interstitial H near the interface of SiO2 on Ge(001), 0.4 Å into the amorphous SiO2 from interface 2, bonded to 1 O at charge +1, bonded to 1 O at charge -1, Fermi level at the VBM of Ge, against H2 molecules
functional: HSE
remark: one site in one model; not checked against measurements
formation energy of the defect with charge q = +1: -0.05 eV

near-interface V_O in a Hf$_{0.5}$Zr$_{0.5}$O$_2$/SiO$_2$/Si(001) heterostructure, 1.6 Å into the amorphous SiO2 from interface 2, the first interface of SiO2 with Hf0.5Zr0.5O2, at a site bonded to 2 Si, Fermi level at the VBM of Si, against O2 molecules
functional: HISS
remark: one site in one model; not checked against measurements
formation energy of the defect with charge q = 0: 5.50 eV

O vacancy near the SiO$_2$/Al$_{0.25}$Ga$_{0.75}$N interface, polar faces of Al$_{0.25}$Ga$_{0.75}$N, N-face (000-1) Al$_{0.25}$Ga$_{0.75}$N/a-SiO$_2$ interface 2, site 2.7 Å into the SiO$_2$, bonded to 2 Si, E$_F$ = E$_{VBM}$ of Al$_{0.25}$Ga$_{0.75}$N, μ from O$_2$ molecules
functional: HISS
remark: one site in one model; not converged with the cell's size; not checked against measurements
formation energy of the defect with charge q = +1: 3.01 eV

CH$_2$OH on Ru(0001) precovered with C8H12 (1,5-cyclooctadiene) at 1.3 per nm², 1.59 nm² cell, cod: 1,5-cyclooctadiene
functional: r²SCAN+rVV10//rev-vdW-DF2
remark: the same calculation in rev-vdW-DF2 missed its lab check on clean surfaces
formation energy relative to CH$_4$(g), H$_2$O(g) and H$_2$(g): 0.89 eV